r2SCAN run on SiC (F-43m), 90° Shockley partial, Burgers vector 1/6⟨112⟩, line along ⟨110⟩, glide plane (111), core structure: glide set, with the double-period reconstruction, dipole array with cores 15 Å apart (remark: not checked against measurements) finished: shortest Si-C bond length at the C core = 1.82 Å, longest Si–C bond length in the C dislocation core = 2.01 Å, shortest C-C bond length at the C core = 1.68 Å, longest C–C bond length in the C dislocation core = 1.69 Å